First-principles data

| Compound | Case | Method | Remark | Energy change from the bare film (per pair of charges put on the faces, taking up HF and giving off H2O, negative if favorable) [eV] |
|---|---|---|---|---|
| unsupported 2-cation-layer (001) slab cleaved from ferroelectric o-Hf$_{0.5}$Zr$_{0.5}$O$_2$ (Pca21) | polar axis [001], Hf planes alternating with Zr planes, adsorbed F⁻ (positive face) and F on O sites (negative face), each at a coverage of 1 per 26 Å² | r2SCAN+rVV10 | not checked against measurements; it may have no barrier to the lower form; rough, as the bare film leaves this phase; only metastable | -1.642 |